Computed values

* (110) CuFeO surface in P4/nmm, slab thickness = 8.0 Å: DFT-HSE06 (remark: not the ground state) work function φ 4.0 eV
* Y3Se2 in P-3m1, Cl_Se, substitution level 1/14: DFT-PBEsol density of states within about 0.4 eV of the Fermi energy 0.718 states/eV per atom
* CrHfSi in Pnma: rev-vdW-DF2 density of states within about 0.4 eV of the Fermi energy 0.708 states/eV per atom
* InAl3GaBP6 in Cm: DFT-r2SCAN (remark: doubtful: the cell and its end members may not have kept one structure) energy of mixing ΔE_mix (reference states: GaAl4BP6 and GaIn4BP6, both in space group Cm) 21.71 meV atom⁻¹
* Al2ScSi in P4/mmm, Ge_Al, substitution level 1/16: DFT-HSE06 density of states within about 0.4 eV of the Fermi energy 0.327 states/eV per atom
* (010) AlCs6Sb3 surface in P2_1/m, slab thickness = 12.9 Å: HSE12s calculated electronic band gap 0.6 eV
* CaRuO3, (001) film, about 8 Å thick, with Se for the outermost O: DFT-r2SCAN magnetic moment 0.3 μ_B/atom
* (010) Ni6CoFe3 surface in P2_1/m, slab thickness = 8.0 Å: DFT-r2SCAN density of states within about 0.2 eV of the Fermi energy 0.661 states/eV per atom, DOS spin polarization near EF -61.18 %, highest spin moment of any atom 3.208 Bohr magnetons
* Ni5As in C2/m, Zn_As, substitution level 1/6: r2SCAN+rVV10 (remark: doubtful: it includes the strain energy of another functional's geometry) ΔE_sub 0.0 eV
* (110) IrLi4O4 surface in I4/m, slab thickness = 10.1 Å: DFT-HSE06 (remark: not the ground state; doubtful: two programs disagree under PBEsol) calculated electronic band gap 2.1 eV
* VMg4N4 in P-43m: DFT-HSE06 highest spin moment of any atom 1.243 Bohr magnetons
* ZnHg3S2Se2 in Pmm2, Br_Se, substitution level 1/8: DFT-HSE06 calculated largest spacing between adjacent energy levels near the Fermi level 0.492 eV, calculated energy of the lowest unoccupied state relative to the highest occupied state 0.000 eV